Computed values

At the PBEsol level, trigonal TaTiN2 (#150) (lattice parameters set to TaMoN2 values) shows a DOS near EF (about ±0.4 eV) of 0.413 states/eV per atom.

At the HSE06 level, Hf2Ti2BiSb (I4mm) shows a DOS near EF (about ±0.4 eV) of 0.479 states/eV per atom.

At the rVV10 level, orthorhombic Zn2HgTe3 (#24) shows a DOS near EF (about ±0.4 eV) of 0.066 states/eV per atom.

According to HSE06, tetragonal MnWV4 (#119) has a DOS near EF (about ±0.4 eV) of 0.557 states/eV per atom, a spin polarisation in the vicinity of the Fermi level of 53.86 % and a largest on-site spin moment of 4.081 μB.

According to PBEsol+D3(BJ), Ga6AsP2Sb3 (C2/m) (on the lattice of In6AsP2Sb3) has a DOS near EF (about ±0.4 eV) of 0.447 states/eV per atom.

At the PBEsol level, monoclinic ordered Ta0.5Nb0.5PtS3Se (#8) shows a DOS near EF (about ±0.4 eV) of 0.421 states/eV per atom.

At the r2SCAN level, AlB2P3 (P3m1) (at 10 GPa) shows a DOS near EF (about ±0.4 eV) of 0.085 states/eV per atom.

At the HSEsol+SOC level, tetragonal Ti8NbVCo2 (#139) (under biaxial strain of +2% in the (001) plane) shows a DOS near EF (about ±0.4 eV) of 1.126 states/eV per atom.

According to MS-B86bl, orthorhombic SnCSi6 (#25) has a DOS near EF (about ±0.4 eV) of 0.102 states/eV per atom and an E_mix (ref. SnSi3 and CSi3, both Pmmn) of 142.9 meV atom⁻¹.

According to SCAN, monoclinic HfZrSb (#15) has a DOS near EF (about ±0.4 eV) of 0.623 states/eV per atom.

According to SCAN+rVV10, tetragonal ordered Mg0.5Cd0.5Sc4Zr (#139) (under biaxial strain of +1.6% in the (110) plane, other dimensions fixed) has a DOS near EF (about ±0.4 eV) of 1.377 states/eV per atom.

According to r2SCAN+rVV10, orthorhombic NiCo (#70) has a DOS near EF (about ±0.4 eV) of 0.820 states/eV per atom, a spin polarisation in the vicinity of the Fermi level of -67.98 % and a largest on-site spin moment of 1.962 μB. Measurements on NiCo (Fm-3m) find an ordered moment of 1.8 μB (for Co, neutron diffraction).

According to PBEsol, RhSn2 (I4/mcm) has a DOS near EF (about ±0.4 eV) of 0.392 states/eV per atom.

According to r2SCAN, tetragonal Zr8LiPdAg2 (#139) (+3% [100]/[001] shear strain) has a DOS near EF (about ±0.4 eV) of 0.674 states/eV per atom, an E_strain of 3.399 meV atom⁻¹ and a shearing stress (τ) of 1.770 GPa.

At the HSE06 level, hexagonal MoZr3Nb2N6 (#187) (lattice parameters set to HfZr3Nb2N6 values) shows a DOS near EF (about ±0.4 eV) of 0.373 states/eV per atom.

At the PBEsol level, orthorhombic Y2AgAuTe (#38) shows a DOS near EF (about ±0.4 eV) of 0.870 states/eV per atom, a highest Γ-point phonon frequency of the simulation cell of 208.3 cm⁻¹ and an E_mix (ref. Y2Ag2Te and Y2Au2Te, both P-6m2) of -4.762 meV atom⁻¹.

According to LDA, W3Li2 (I4/mmm) has a DOS near EF (about ±0.4 eV) of 0.782 states/eV per atom.

According to PBEsol+D3(BJ), cubic ordered Al0.75In0.25Te (#221) has a DOS near EF (about ±0.4 eV) of 0.374 states/eV per atom, a highest Γ-point phonon frequency of the simulation cell of 175.4 cm⁻¹ and an E_mix (ref. InTe and AlTe, both Fm-3m) of 31.49 meV atom⁻¹.

At the optB86b-vdW level, monoclinic FePtNi10 (#12) (-2.4% [010] uniaxial strain) shows a DOS near EF (about ±0.4 eV) of 1.319 states/eV per atom, a spin polarisation in the vicinity of the Fermi level of -55.75 % and a largest on-site spin moment of 2.891 μB.

At the LDA level, monoclinic Fe2CoGe (#12) shows a DOS near EF (about ±0.4 eV) of 1.204 states/eV per atom, a spin polarisation in the vicinity of the Fermi level of -57.22 % and a largest on-site spin moment of 2.210 μB.

At the revTPSS level, B2 ScRu shows a DOS near EF (about ±0.4 eV) of 0.932 states/eV per atom.

According to r2SCAN, monoclinic Hf2Nb7 (#12) has a DOS near EF (about ±0.4 eV) of 1.313 states/eV per atom and a highest Γ-point phonon frequency of the simulation cell of 188.2 cm⁻¹.

According to HSE06, TiAl3 (Fmmm) has a DOS near EF (about ±0.4 eV) of 0.342 states/eV per atom.

According to PBEsol+SOC, tetragonal Pt8NiAu (#83) has a DOS near EF (about ±0.4 eV) of 1.417 states/eV per atom and a largest on-site spin moment of 0.005 μB.

According to PBEsol, Ta5MoPt2 (P-4m2) has a DOS near EF (about ±0.4 eV) of 0.984 states/eV per atom, a modulus of rigidity (Hill average) of 103.5 GPa, a Young's modulus E in the Hill approximation of 272.8 GPa, a highest Γ-point phonon frequency of the simulation cell of 243.5 cm⁻¹, an E_mix (ref. Mo3Pt and Ta3Pt, both Pm-3n) of -12.87 meV atom⁻¹ and a polycrystalline Poisson's ratio ν (Hill average) of 0.318.

At the r2SCAN+SOC level, rhombohedral ZrNb4VN6 (#146) shows a DOS near EF (about ±0.4 eV) of 0.309 states/eV per atom.

At the PBEsol level, triclinic Sr8Pt2PdAu (#2) shows a DOS near EF (about ±0.4 eV) of 0.582 states/eV per atom, a modulus of rigidity (Hill average) of 7.43 GPa, a Young's modulus E in the Hill approximation of 19.62 GPa, a highest Γ-point phonon frequency of the simulation cell of 129.1 cm⁻¹, an E_mix (ref. Sr4PtPd and Sr4PtAu, both C2/m) of 0.455 meV atom⁻¹ and a polycrystalline Poisson's ratio ν (Hill average) of 0.320.

According to OFR2, tetragonal Au2InSnBiSb (#115) has a DOS near EF (about ±0.4 eV) of 0.429 states/eV per atom and an E_mix (ref. Au2InSn2Sb and Au2InBi2Sb, both P-4m2) of -5.090 meV atom⁻¹.

At the PBEsol level, orthorhombic TaAlSn (#74) shows a DOS near EF (about ±0.4 eV) of 0.444 states/eV per atom, a modulus of rigidity (Hill average) of 48.88 GPa, a Young's modulus E in the Hill approximation of 126.4 GPa, a highest Γ-point phonon frequency of the simulation cell of 320.0 cm⁻¹, a polycrystalline Poisson's ratio ν (Hill average) of 0.293 and a polycrystalline longitudinal sound velocity of 4.534 km/s.

According to rSCAN, rhombohedral B6C (#166) has a DOS near EF (about ±0.4 eV) of 0.138 states/eV per atom.

According to HSEsol, Nb10SnPb (C2/m) has a DOS near EF (about ±0.4 eV) of 0.611 states/eV per atom.

At the LDA level, trigonal Mn2NiPt9 (#164) shows a DOS near EF (about ±0.4 eV) of 1.172 states/eV per atom, a spin polarisation in the vicinity of the Fermi level of 8.03 % and a largest on-site spin moment of 3.492 μB.